Computed values

When the (100) facet of cubic Hf<sub>3</sub>ZrC<sub>4</sub> (Pm-3m, No. 221) is calculated with RPBE (remark: on the HfC side of (100), N next to Hf, H to C and Hf), the dissociative adsorption barrier of gas-phase NH<sub>3</sub> (RPBE) is 0.41 eV, the DFT-RPBE NH<sub>3</sub> dissociation barrier relative to the adsorbed molecule is 0.92 eV and the transition-state energy E<sub>TS</sub> for dissociative adsorption of NH<sub>3</sub> with the RPBE functional is 0.406 eV.
When the (112) facet of tetragonal La<sub>2</sub>ZnSnBi<sub>3</sub> (P-4m2, No. 115) is calculated with RPBE (remark: on (112), N next to La, H to La and Zn), the dissociative adsorption barrier of gas-phase NH<sub>3</sub> (RPBE) is 0.44 eV, the DFT-RPBE NH<sub>3</sub> dissociation barrier relative to the adsorbed molecule is 1.16 eV, the transition-state energy E<sub>TS</sub> for dissociative adsorption of NH<sub>3</sub> with the RPBE functional is 0.436 eV and the RPBE dissociative adsorption energy of NH<sub>3</sub> (adjacent fragments) is -0.42 eV.